DFT results

| compound | symmetry | case | observed | theory | remark | result |
|---|---|---|---|---|---|---|
| ZrAg₂In | P4mm, No. 99 | - | - | SCAN | - | volume per atom 19.4 Å³/atom |
| ZrHgSe₂ | R3̄m, No. 166 | - | - | HSE06 | - | computed band gap 0.84 eV |
| MgFe₂O₃ | Immm, No. 71 | - | - | r2SCAN+rVV10 | - | total magnetic moment per atom 1.33 μB per atom |
| Cs₂PoBrCl₅ | I4mm, No. 107 | ε_biax = +2% in the (100) plane | - | PBEsol | - | wavenumber of the lowest-lying optical phonon at the Brillouin zone centre (negative if imaginary) 17.89 1/cm; direction-averaged optical dielectric constant 3.301; orientationally averaged refractive index in the long-wavelength limit 1.817 |
| Sc₄Y₃N₇ | Immm, No. 71 | - | - | HISS | - | computed band gap 1.53 eV |
| Sc₃Cu₂Zn | P4/mmm, No. 123 | - | - | PBEsol | - | wavenumber of the lowest-lying optical phonon at the Brillouin zone centre (negative if imaginary) 104.0 1/cm |
| ordered AlAs₀.₂Sb₀.₈ | Imm2, No. 44 | under an applied pressure of 1 GPa | - | DD-r2SCANH | - | computed minimum vertical band gap 1.620 eV |
| α-Sr₂VO₄ | I4/mmm, No. 139 | ε_biax = +1.6% in the (100) plane | - | PBEsol | - | total magnetic moment per atom 0.12 μB per atom |
| MgNbCo₂ | P4/mmm, No. 123 | keeping the MgNbPt₂ lattice | - | r2SCAN | doubtful | ⟨v_F⟩ 3.193 10⁵ m/s |
| InAsO₄ | I4₁/a, No. 88 | - | - | r2SCAN | doubtful | hole effective mass m_h* harmonically averaged over directions 2.806 m_e |
| GeSi₂ | Imma, No. 74 | +1% uniaxial deformation along [010] | - | GFN1-xTB (tight binding) | - | volume per atom 22.8 Å³/atom |
| IrGe2 | Pnnm | - | - | AM05 | - | DOS near E_F (about ±0.2 eV) 0.390 states/eV per atom |
| KIrF₆ | R3̄m, No. 166 | - | - | Hartree-Fock | - | max. atomic spin moment m_s 1.383 μB |
| NaIBr₆ | R3̄, No. 148 | - | - | PBEsol+SOC | - | bulk modulus K 12 GPa |
| CaLaIrGa | Amm2 | - | - | PET-MAD-S 1.6 (machine-learned potential) | - | enthalpy of formation -0.69 eV per atom |
| Sc₃CoIn₂ | P4/mmm, No. 123 | - | - | HSE06 | - | total magnetic moment per atom 0.11 μB per atom |
| CdBe4S4Se | I-4m2 | - | - | PBEsol | without LO-TO splitting | maximum zone-center phonon frequency (no LO-TO splitting) 625 1/cm |
| Cd₃As₂O₈ | P1̄, No. 2 | - | Cd3As2O8 (phase not stated): formation enthalpy = -1934.3 kJ/mol (298.15 K) | r2SCAN+rVV10 | doubtful: it includes the strain energy of another functional's geometry | enthalpy of formation -1.45 eV per atom |
| MgSc₂Co₂ | Immm, No. 71 | under an applied pressure of 1.5 GPa | - | TM | - | DOS near E_F (about ±0.2 eV) 0.668 states/eV per atom |
| PbTi₂O₅ | Pmmn, No. 59 | under an applied pressure of 3 GPa | - | r2SCAN | - | a-axis lattice constant 3.834 Å; unit-cell edge length b 11.79 Å; unit-cell parameter c 4.292 Å; crystallographic density D_x 6.553 g/cm3; average nearest-neighbor distance 1.911 Å; shortest bond length from Ti to its first coordination sphere 1.710 Å |
| Sr2BaBN3 | P4/mmm | - | - | MACE-MPA-0 (machine-learned potential) | - | wavenumber of the lowest-lying optical phonon at the Brillouin zone centre (negative if imaginary) 57.26 1/cm |
| MgAlGaSnAs4 | I-4 | at 3 GPa | - | HSE06 | - | wavenumber of the lowest-lying optical phonon at the Brillouin zone centre (negative if imaginary) 70.58 1/cm |
| AlBN₂ | Pm, No. 6 | under an applied pressure of 10 GPa | - | LDA | - | computed minimum vertical band gap 2.993 eV |
| CaCoMnGe₂ | I4̄m2, No. 119 | under biaxial strain of +1.5% in the (001) plane, other dimensions fixed | - | r2SCAN | - | DOS near E_F (about ±0.2 eV) 0.704 states/eV per atom; spin polarization near the Fermi level -29.48 %; max. atomic spin moment m_s 3.609 μB; elastic strain energy 9.019 meV/atom; ⟨σ_∥⟩ (tension positive) 2.608 GPa |